Computed values

Formula, Theory, Remark, "Formation energy E_f with respect to gaseous CH₄, H₂O and H₂ [eV]"
c-C(CH₂CH₃)(O)CCCHCH/Ru(101̄5), optB88-vdW//rev-vdW-DF2, the same calculation in rev-vdW-DF2 missed its lab check, 5.97